Simulation summary

NiAl (space group No. 221), unsupported (100) film with a thickness of 1.29 nm, made, 9 atomic layers thick, Al-terminated top and bottom, top side covered with 6.1 ordered F adatoms per nm², current in the [011] direction at 300 K
functional: PBEsol on rescaled r2SCAN geometries
remark: not checked against measurements
ballistic conductance per unit width: 16.2 G₀/nm
Sharvin conductance per unit cross section G<sub>Sh</sub>/A: 0.974 ×10¹⁵ S/m²
ballistic conductance per area normalized to the bulk value: 0.944
electrical conductivity normalized to the bulk value for the same constant relaxation time: 0.853
ballistic conductance normalised by that of the bare film for the same transport direction: 1.00

CH<sub>2</sub>NC on the (0001) surface of cobalt
functional: RPBE//rev-vdW-DF2
remark: the same calculation in rev-vdW-DF2 missed its lab check
formation energy relative to CH<sub>4</sub>(g), NH<sub>3</sub>(g) and H<sub>2</sub>(g): 4.25 eV

diamond cubic Si, Zn at a substitutional site next to a F interstitial defect, charge +1, spin 1, about Cs symmetry, nucleus: Zn with 1 F at 2.09 Å and 3 Si at 2.42 to 2.44 Å, part of the defect, 2.44 Å from the atom with the most spin
functional: HSE06
remark: the ground state is unsure; not fully relaxed; sensitive to the k-mesh; the isotropic part lacks core polarization
⁶⁷Zn A-tensor principal value closest to zero: -32.8 MHz
intermediate-magnitude principal value of the ⁶⁷Zn hyperfine tensor: -33.1 MHz
⁶⁷Zn principal hyperfine coupling constant (largest in magnitude): -51.8 MHz

amorphous TiO2 with 4.1 OH per nm², carrying the product of O-H* + MoF6 → O-MoF5* + HF (with that O pulled off the surface in the product's settled form), H2 adsorbed, 1.46 nm² cell, gas at 10 Pa
functional: transition-state theory on HSE06-D3(BJ)//r2SCAN+rVV10
remark: not checked against measurements; one patch of a glass that a learned potential made; the precursor's own reaction is doubtful; the reference surface relaxed to a lower form
log10 of the equilibrium fractional coverage by the intact molecule at 250 °C, ignoring reactions: -6.8

gas-phase reaction HfCpCl3 + Si(OH)(NH2)3 → Hf(OSi(NH2)3)CpCl2 + HCl, second reactant: a molecular model of a silanol on nitride; surface modeled: silicon nitride
functional: ωB97X-D3(BJ)
remark: another of the model's groups binds in the highest saddle, which may lie too low
Δ‡S at 298 K and 1 bar (singlet PES, referenced to separated reactants): -227.4 J/(mol K)
ZPE contribution to ΔH‡ relative to the separated reactants on the singlet surface: -1.0 kJ mol⁻¹

third transition state in the aqueous cleavage of the Si-N bond of SiF3-NHSiH3 (a cluster model of silicon nitride) by two HF, 3 further explicit waters, etchant at 1 mol/L, its parts already together, associative path; at this point: Si-F forms and H transfer
functional: B3LYP-D4/C-PCM
r(Si–N_leaving): 1.916 Å
absolute value of the imaginary frequency: 69 cm⁻¹
bond-forming Si–F distance: 2.756 Å
angle between the forming bond and the leaving-group bond: 89 deg

TaGe<sub>2</sub> (space group No. 180), r²SCAN geometry
functional: HSE06
average Fermi velocity: 5.86 ×10⁵ m/s

gas-phase reaction GeCl3(NMe2) → GeHCl3 + MeN=CH2
functional: ωB97M-V//PBE0-D3(BJ)
remark: not checked against measurements
one-step enthalpy of the transition state relative to the reactants at 298 K: 308.1 kJ mol⁻¹
one-step activation free energy at 298 K and 1 bar: 307 kJ mol⁻¹
one-step activation free energy at 500 K and 1 bar: 307 kJ mol⁻¹
one-step activation free energy at 700 K and 1 bar: 308 kJ mol⁻¹